* HgCd5O6 (space group C2/m): r²SCAN second-order elastic constant C46 -11.1 GPa